YSc3C2Se2 (P3m1) was studied in r²SCAN, where its DOS at the Fermi level equals 0.035 per eV per atom.
Within r²SCAN, SrInAsO (P63mc) is found to have a number of 4p electrons per arsenic atom in filled states of 4.1, an arsenic 4p band centre (filled states only, valence band top at zero) of -1.99 eV, a number of 2p electrons per oxygen atom in filled states of 5.2 and an oxygen 2p band centre (filled states only, valence band top at zero) of -2.68 eV.
Within r²SCAN, CuAuGa (Ama2) is found to have a width of the hyperbolic region of 0.00 eV and an average imaginary part of the interband relative permittivity (800–2500 nm) of 36.
Ba4NpHf3O12 (Im-3m) was studied in r²SCAN, where its electron effective mass equals 23.00 m_e.
BaAu2SnGe (P4/nmm) was studied in r²SCAN, where its shear modulus of elasticity equals 28.3 GPa, its elastic modulus equals 74.7 GPa, its Poisson's ratio σ equals 0.32, its density equals 9.83 g cm⁻³, its bulk modulus B equals 69.5 GPa and its Ranganathan–Ostoja-Starzewski anisotropy index equals 0.30.
La6CrGe2S14 (P1) was studied in HSE, where its calculated lowest direct bandgap equals 1.90 eV.
Within r2SCAN+rVV10, Rb3Pb2NpS6 (C2/m) is found to have a formation energy of -1.28 eV atom⁻¹.
Y6Au5 (Immm) was studied in r²SCAN, where its average QTAIM charge of Y equals 1.66 e and its average QTAIM charge of Au equals -2.00 e.